{"formula": "RhSi (001) (FeSi structure) covered by Ag (111)", "xc": "r2SCAN+rVV10", "work of separation [J/m²]": 2.11, "work of adhesion (at most twice the metal's surface energy) [J/m²]": 2.11, "contact angle [degrees]": 45, "spacing [Å]": 2.19}
{"formula": "film of orthorhombic CaTi2O4 (001) on monoclinic Y2Si2O7 (010)", "xc": "r2SCAN+rVV10", "remark": "this method failed a lab check: work of separation", "work of separation [J/m²]": 1.84}